DFT results

We ran r²SCAN on YIr on c-BN(110) and found that its areal energy density of the interface is 2.89 J m-2.
When SnO (001) [P4/nmm] with an AlSb (100) [F4̄3m] overlayer is calculated with r2SCAN+rVV10, the work per unit area to separate the interface into two free surfaces is 0.37 J m-2, the minimum atom–atom distance between film and substrate is 2.82 Å and the interfacial dipole energy is 0.92 eV.
We ran r2SCAN with hybrid band edges on an a-Si₀.₆Hf₀.₄O₂/3C-SiC stack (remark: a learned potential made the glass; this method failed its lab check) and found that its conduction band lineup (Si₀.₆Hf₀.₄O₂ measured from 3C-SiC) is 2.93 eV and its valence band lineup (3C-SiC measured from Si₀.₆Hf₀.₄O₂) is 2.829 eV.
We ran r2SCAN+rVV10 on an Ir (111)/LaPO₄ (010) stack (remark: this method failed a lab check: a work of adhesion's change between two substrates) and found that its reversible work per unit area to separate the interface into two free surfaces is 0.64 J m-2, its interfacial work of adhesion (bounded above by 2γ of the metal) is 0.64 J m-2 and its contact angle θ is 141 °.
When XeF₂ (110) [I4/mmm] with a Bi₃Se₄ (0001) [R3̄m] overlayer is calculated with r2SCAN+rVV10, the minimum atom–atom distance between film and substrate is 3.46 Å and the interfacial dipole energy is 0.09 eV.
We ran r2SCAN+rVV10 on PtSb (101̄0) [P6₃/mmc] with an YSi₂ (101̄1) [P6/mmm] overlayer and found that its work per unit area to separate the interface into two free surfaces is 1.37 J m-2, its minimum atom–atom distance between film and substrate is 2.30 Å and its V_CPD is -0.50 eV.
When 1L-Sb₂Te₃ on a Cd (101̄0) electrode is calculated with r2SCAN+rVV10 with HSE06 band edges (remark: this method failed a lab check: a barrier's change between two contacts, against spectra), the Schottky barrier height for electrons is -0.238 eV and the Schottky barrier height for holes is 0.972 eV.
When amorphous LaYO3 on GaN is calculated with dielectric-dependent PBE0 (remark: a learned potential made the glass), the computed electronic band gap of the insulating layer is 5.386 eV.
When Nb₃Au on top of diamond (001) is calculated with r²SCAN, the areal energy density of the interface is 3.31 J m-2.
When Cu on Ga2AsP(110) is calculated with r²SCAN, the areal energy density of the interface is 1.10 J m-2.
When CdS (110) [F4̄3m] with a Ti₄O₅ (101) [I4/m] overlayer is calculated with r2SCAN+rVV10, the minimum atom–atom distance between film and substrate is 2.38 Å and the interfacial dipole energy is -1.07 eV.
When AgAlTe₂ (101) [I4̄2d] with a HfO₂ (101) [P4₂/nmc] overlayer is calculated with r2SCAN+rVV10, the work per unit area to separate the interface into two free surfaces is 0.61 J m-2, the minimum atom–atom distance between film and substrate is 1.73 Å and the interfacial dipole energy is 0.22 eV.
When FeNi₃ (100) [Pm3̄m] with a Nb₂Se (001) [C2/m] overlayer is calculated with r2SCAN+rVV10, the work per unit area to separate the interface into two free surfaces is 2.33 J m-2, the minimum atom–atom distance between film and substrate is 2.40 Å and the V_CPD is -1.13 eV.
We ran a dielectric-dependent hybrid + SOC on the LaGa₀.₇₅In₀.₂₅O₃/K₀.₅Ag₀.₅NbO₃ heterojunction grown on LaGa₀.₇₅In₀.₂₅O₃(001) (remark: this method failed a lab check: barrier for electrons) and found that its conduction band lineup (K₀.₅Ag₀.₅NbO₃ measured from LaGa₀.₇₅In₀.₂₅O₃) is -2.368 eV.
When Hf₂Au on top of ZnSe (110) is calculated with r²SCAN, the areal energy density of the interface is 0.47 J m-2.
We ran r2SCAN with HSE06 band edges on PtAl2 on O-terminated diamond(001) (remark: this method failed its lab check) and found that its Schottky barrier height for electrons is 2.75 eV and its Schottky barrier height for holes is 2.55 eV.